Simulation summary

rhodium impurity at the (10-12)[1-210] symmetric tilt boundary in hexagonal close-packed ruthenium, 1 solute atom per 0.69 nm² | r2SCAN meta-GGA (remark: only its sign was checked against measurements) | solute-induced change in the work of separation per solute atom in the Rice-Wang model, lowest-energy site on either fracture surface (negative = embrittling) -0.31 eV | ΔW_sep per unit area with the solute on its preferred fracture surface, at the most stable site -0.07 J/m2
Ta at the Σ13 (510)[001] symmetric tilt grain boundary in fcc Cu, 1 solute atom per 0.98 nm² | DFT (PBEsol) (remark: only its sign in r2SCAN was checked against measurements) | solute-induced change in the work of separation per solute atom in the Rice-Wang model, lowest-energy site on either fracture surface (negative = embrittling) 0.76 eV
bcc Mo Σ5 (310)[001] symmetrical tilt grain boundary with Y impurity, 1 solute atom per 0.78 nm² | RPBE (remark: only its sign in r2SCAN was checked against measurements) | solute-induced change in the work of separation per solute atom in the Rice-Wang model, lowest-energy site on either fracture surface (negative = embrittling) -2.23 eV